formula	space group	theory	cell volume per atom [Å3/atom]
GeBi3SbTe7	P3m1	rev-vdW-DF2	33